DFT results

With DFT-r2SCAN, we obtain for Mo$_{4}$Nb$_{3}$Ni (P4/mmm) (remark: without LO-TO splitting) a top optical phonon of 253 cm⁻¹.